Computed values

Q: What does r2SCAN+rVV10 give for Ti(SO4)(OH)2 (P-1)?
A: The electron self-trapping energy is 1.29 eV, the depth of the self-trapped electron's level is 2.32 eV and the depth of the level of an electron self-trapped on Ti is 2.32 eV.

Task: estimate the r2SCAN meta-GGA result for Cd2SnO4 (P4122) (remark: no self-trapped carrier was found).
Answer: electron self-trapping energy 0.00 eV

Task: estimate the r2SCAN meta-GGA result for CaHf15O31 (P1).
Answer: electron self-trapping energy 1.12 eV, depth of the self-trapped electron's level 2.29 eV and depth of the level of an electron self-trapped on Hf 2.29 eV

Q: What does r2SCAN meta-GGA give for Nb₄O₁₁ (No. 1)?
A: The electron self-trapping energy is 0.96 eV and the depth of the self-trapped electron's level is 2.58 eV.

Q: What does r2SCAN meta-GGA give for X2-O₅SiY₂ (No. 15)?
A: The electron self-trapping energy is 0.25 eV, the depth of the self-trapped electron's level is 1.36 eV and the depth of the level of an electron self-trapped on Y is 1.36 eV.

Q: What does r2SCAN meta-GGA give for Li₂O₄W-I?
A: The electron self-trapping energy is 1.08 eV, the depth of the self-trapped electron's level is 2.41 eV and the depth of the level of an electron self-trapped on W is 2.41 eV.

Task: estimate the r2SCAN meta-GGA result for O₁₁Sr₂V₂Zr₂ (No. 155).
Answer: electron self-trapping energy 0.82 eV, depth of the self-trapped electron's level 1.97 eV and self-trapping energy of an electron on a metal or metalloid 0.82 eV

Task: estimate the r2SCAN meta-GGA result for Li₂O₃Zr (No. 12).
Answer: electron self-trapping energy 0.66 eV, depth of the self-trapped electron's level 2.10 eV and depth of the level of an electron self-trapped on Zr 2.10 eV

Q: What does r2SCAN+rVV10 give for BiClF₇Sb (No. 2)?
A: The electron self-trapping energy is 1.44 eV, the depth of the self-trapped electron's level is 3.24 eV and the self-trapping energy of an electron on a metal or metalloid is 1.44 eV.

Q: What does r2SCAN+rVV10 give for AsO₈Tl₂V (No. 119) (remark: no self-trapped carrier was found)?
A: The electron self-trapping energy is 0.00 eV.

Task: estimate the r2SCAN+rVV10 result for F₅V (No. 81).
Answer: electron self-trapping energy 1.26 eV, depth of the self-trapped electron's level 2.76 eV and self-trapping energy of an electron on a metal or metalloid 1.26 eV

Q: What does r2SCAN+rVV10 give for O₅TaV (No. 62)?
A: The electron self-trapping energy is 0.18 eV, the depth of the self-trapped electron's level is 1.08 eV and the self-trapping energy of an electron on a metal or metalloid is 0.18 eV.

Task: estimate the r2SCAN meta-GGA result for O₆SbSrTa (No. 149).
Answer: electron self-trapping energy 0.23 eV, depth of the self-trapped electron's level 1.42 eV and self-trapping energy of an electron on a metal or metalloid 0.23 eV

Q: What does r2SCAN meta-GGA give for O₂₄Sn₅V₆ (No. 146)?
A: The electron self-trapping energy is 0.67 eV, the depth of the self-trapped electron's level is 1.63 eV and the depth of the level of an electron self-trapped on V is 1.63 eV.

Task: estimate the r2SCAN meta-GGA result for Ba₂Bi₆O₂₇SrTa₆ (No. 71) (remark: no self-trapped carrier was found).
Answer: electron self-trapping energy 0.00 eV and self-trapping energy of an electron on a metal or metalloid 0.00 eV

Q: What does r2SCAN meta-GGA give for Hf2V2O9 (Cmce)?
A: The electron self-trapping energy is 0.87 eV, the depth of the self-trapped electron's level is 1.94 eV and the self-trapping energy of an electron on a metal or metalloid is 0.87 eV.

Task: estimate the r2SCAN+rVV10 result for alpha-MoO₃.
Answer: electron self-trapping energy 0.22 eV and depth of the self-trapped electron's level 0.71 eV

Task: estimate the r2SCAN meta-GGA result for Li3NbO4 (I-43m).
Answer: electron self-trapping energy 0.64 eV, depth of the self-trapped electron's level 1.83 eV and depth of the level of an electron self-trapped on Nb 1.83 eV

Task: estimate the r2SCAN meta-GGA result for Li₃MgNbO₅ (No. 2).
Answer: electron self-trapping energy 0.74 eV, depth of the self-trapped electron's level 1.83 eV and depth of the level of an electron self-trapped on Nb 1.83 eV

Task: estimate the r2SCAN meta-GGA result for La₂O₉Rb₂Ta₂ (No. 123).
Answer: electron self-trapping energy 0.50 eV, depth of the self-trapped electron's level 1.70 eV and depth of the level of an electron self-trapped on Ta 1.70 eV

Task: estimate the r2SCAN meta-GGA result for wolframite-type GaO₄Ta.
Answer: electron self-trapping energy 0.28 eV and depth of the self-trapped electron's level 1.32 eV

Task: estimate the r2SCAN meta-GGA result for Ga2MoO6 (P42/mnm) (remark: no self-trapped carrier was found).
Answer: electron self-trapping energy 0.00 eV

Task: estimate the r2SCAN meta-GGA result for Tl3InZr2O10 (Pmn21) (remark: no self-trapped carrier was found).
Answer: electron self-trapping energy 0.00 eV

Q: What does r2SCAN meta-GGA give for MgO₁₀Si₄Sr (No. 130) (remark: no self-trapped carrier was found)?
A: The electron self-trapping energy is 0.00 eV.

Q: What does r2SCAN meta-GGA give for Hf₂O₆Pb (No. 60)?
A: The electron self-trapping energy is 0.51 eV, the depth of the self-trapped electron's level is 1.47 eV and the self-trapping energy of an electron on a metal or metalloid is 0.51 eV.

Task: estimate the r2SCAN meta-GGA result for Hf2TiO6 (Cc).
Answer: electron self-trapping energy 0.82 eV, depth of the self-trapped electron's level 1.72 eV and self-trapping energy of an electron on a metal or metalloid 0.82 eV

Task: estimate the r2SCAN meta-GGA result for β-O₄SnW.
Answer: electron self-trapping energy 1.11 eV, depth of the self-trapped electron's level 2.45 eV and self-trapping energy of an electron on a metal or metalloid 1.11 eV

Q: What does r2SCAN meta-GGA give for BaO₈SrW₂ (No. 82)?
A: The electron self-trapping energy is 1.01 eV, the depth of the self-trapped electron's level is 2.27 eV and the depth of the level of an electron self-trapped on W is 2.27 eV.

Q: What does r2SCAN+rVV10 give for O₅V₂ (No. 129) (remark: no self-trapped carrier was found)?
A: The electron self-trapping energy is 0.00 eV.

Q: What does r2SCAN meta-GGA give for LaO₄Ta (No. 36) (remark: no self-trapped carrier was found)?
A: The electron self-trapping energy is 0.00 eV.

Task: estimate the r2SCAN meta-GGA result for AgB₃O₅ (No. 19).
Answer: electron self-trapping energy 0.42 eV and depth of the self-trapped electron's level 1.46 eV

Task: estimate the r2SCAN meta-GGA result for O₉Ta₃Tb (No. 12) (remark: no self-trapped carrier was found).
Answer: electron self-trapping energy 0.00 eV